DFT results

Within r²SCAN, tetragonal Pd6TaCa (P4/mmm) is found to have a mean atomic volume of 16.1 Å³ per atom.

Within r²SCAN, cubic GaCuTiSc (F-43m) is found to have a mean atomic volume of 16.5 Å³ per atom.